First-principles data

crystal, symmetry, case, functional, remark, result, experiment
Hf5ZrCN5, Cm, -, PBE, doubtful: it includes the strain energy of another functional's geometry, enthalpy of formation -1.66 eV atom⁻¹, -
MoRu, #187, +2% uniaxial strain along [11-20], PBEsol, -, unit cell dimension c 4.386 Å; density ρ 11.36 g/cc; average nearest-neighbor distance 2.707 Å; shortest Mo nearest-neighbour distance 2.707 Å; maximum distance from Mo to its first-shell neighbors 2.795 Å; average strain perpendicular to the loading direction -0.656 %, -
β-quartz silica, -, -0.8% biaxial strain in the (0001) plane, HSE06@PBE, -, calculated bandgap 7.46 eV, unstrained SiO2 (amorphous): band gap = 9.1 eV
SnSi3C4, P-43m, -1% biaxial strain in the (111) plane, mBJ+SOC, -, harmonic mean of the directional hole effective masses 0.782 m_e, -
indium monoselenide (InSe), -, 2D sheet, LAK, -, conduction band minimum below the vacuum level 4.35 eV, -
ordered Bi2S1.5Te1.5, -, "2D sheet, +1.6% biaxial strain in its plane", PBE+D3(BJ), -, conduction band minimum below the vacuum level 5.13 eV, -
tantalum ditelluride (TaTe2), #62, -, LDA, -, electronic DOS in a window of about ±0.4 eV centered on the Fermi energy 0.542 states/eV per atom, -
ordered Ga0.8Al0.2As, #160, -, PBE, -, conduction-band effective mass 0.02 m_e, -